MACE-MPA-0 (machine-learned potential) predicts that a magnesium metagermanate ilmenite(10-11) slab (12.3 Å film) has a surface energy σ of 1.52 J/m2.
DFT (PBEsol) predicts that a neutral C vacancy in Nb2GaC [R3m] (28-atom cell) has a density of states N(E) averaged over approximately E_F ± 0.4 eV of 0.456 states/eV per atom.
rev-vdW-DF2 gives a neutral vacancy on the Pt sublattice (VPt) (site 3 of 3) in Pt5AgZn6 [Cmmm, No. 65] (36-atom cell) a density of states N(E) averaged over approximately E_F ± 0.4 eV of 0.232 states/eV per atom.
r2SCAN meta-GGA predicts that a neutral vacancy on the Ge sublattice (VGe) in SrRhGeSi2 [I4mm, No. 107] (25-atom cell, from the pure elements) has a defect formation energy of 1.51 eV.